Simulation summary

Formula; Symmetry; Functional; Result
Zn₅Ag₂Pd; No. 139; r2SCAN meta-GGA; ρ × λ (worst axis) 10.5 ×10⁻¹⁶ Ω m²
Sr3CaMn2FeO10; I4mm; r²SCAN+U; "ρ × λ (worst axis) 716 ×10⁻¹⁶ Ω m²; spin polarization of the current 100 %"
RuMo₃Nb₆; No. 11; r2SCAN meta-GGA; ρ × λ (worst axis) 11.8 ×10⁻¹⁶ Ω m²
Sn₂Cu₂Y; No. 12; r2SCAN meta-GGA; ρ × λ (worst axis) 26.8 ×10⁻¹⁶ Ω m²
Zr₄ScN; No. 15; r2SCAN meta-GGA; ρ × λ (worst axis) 32.9 ×10⁻¹⁶ Ω m²
ZnCuIrTi; No. 119; r2SCAN meta-GGA; ρ × λ (worst axis) 21.8 ×10⁻¹⁶ Ω m²
Fe4RhIr; C2/m; r2SCAN meta-GGA; "ρ × λ (worst axis) 12.9 ×10⁻¹⁶ Ω m²; spin polarization of the current 47 %"
Co2RhGa3; P4/mmm; r2SCAN meta-GGA; ρ × λ (worst axis) 38.8 ×10⁻¹⁶ Ω m²
Zn₄YbCa; No. 44; r2SCAN meta-GGA; ρ × λ (worst axis) 17.1 ×10⁻¹⁶ Ω m²
Ir₄Ru₄Ni; No. 139; r2SCAN meta-GGA; ρ × λ (worst axis) 9.91 ×10⁻¹⁶ Ω m²
CuPdZr₂; No. 38; r2SCAN meta-GGA; ρ × λ (worst axis) 24.5 ×10⁻¹⁶ Ω m²
Al₃Cr₄Nb₂C₃; No. 15; r2SCAN meta-GGA; ρ × λ (worst axis) 98.2 ×10⁻¹⁶ Ω m²
Ga₁₂Ir₆Ba; No. 166; r2SCAN meta-GGA; ρ × λ (worst axis) 29.7 ×10⁻¹⁶ Ω m²
Au₃Fe; No. 123; r2SCAN meta-GGA; ρ × λ (worst axis) 23.9 ×10⁻¹⁶ Ω m²
Bi₇Sb; No. 8; r²SCAN+rVV10; ρ × λ (worst axis) 128 ×10⁻¹⁶ Ω m²
CaSr₂; No. 139; r2SCAN meta-GGA; "ρ × λ (worst axis) 25.4 ×10⁻¹⁶ Ω m²; spin polarization of the current 5 %"
ordered Zr₀.₅Ti₁.₅Mo; No. 123; r2SCAN meta-GGA; ρ × λ (worst axis) 15.7 ×10⁻¹⁶ Ω m²
Nb₂TiSe₆; No. 12; r²SCAN+rVV10; ρ × λ (worst axis) 84.8 ×10⁻¹⁶ Ω m²
GaPd₆Sr₂P; No. 166; r2SCAN meta-GGA; ρ × λ (worst axis) 388 ×10⁻¹⁶ Ω m²
Pd₃Sc₄; No. 166; r2SCAN meta-GGA; ρ × λ (worst axis) 15.2 ×10⁻¹⁶ Ω m²
Ag₂Mg₄Ba; No. 136; r2SCAN meta-GGA; ρ × λ (worst axis) 18.4 ×10⁻¹⁶ Ω m²
Zn₂Pt₉Hf; No. 123; r2SCAN meta-GGA; ρ × λ (worst axis) 19.3 ×10⁻¹⁶ Ω m²
SrPdGa2Ge; Cmcm; r2SCAN meta-GGA; ρ × λ (worst axis) 19.2 ×10⁻¹⁶ Ω m²
Sn₂Zr₂Hf₃; No. 12; r2SCAN meta-GGA; ρ × λ (worst axis) 30.0 ×10⁻¹⁶ Ω m²